{"compound": "tetragonal Li2Pt2Zn3Al", "space_group": "P-4m2", "method": "DFT-r2SCAN", "unscreened plasma energy of the conduction electrons [eV]": 7.58, "smallest eigenvalue of the unscreened plasma frequency tensor [eV]": 7.52, "energy of the lowest-lying plasmon [eV]": 14.64, "plasmonic quality factor −ε1/ε2 at 633 nm": 3.1, "solar absorptance αs (opaque) [%]": 19, "daylight transmittance of a 10 nm film [%]": 50}
{"compound": "orthorhombic Sc6NiRh2", "space_group": "Fmmm", "method": "DFT-r2SCAN", "partial DOS of Sc 3d states at EF per eV and Sc atom": 0.66, "partial DOS of Ni 3d states at EF per eV and Ni atom": 0.64, "partial DOS of Rh 4d states at EF per eV and Rh atom": 0.39}
{"compound": "GaGe4V20S40", "space_group": "I-4", "method": "DFT-r2SCAN", "total magnetic moment per atom [μ_B/atom]": 0.08}
{"compound": "tetragonal CsRbTl2Br8", "space_group": "I-4", "method": "r2SCAN+rVV10", "CBM effective mass [m₀]": 0.71}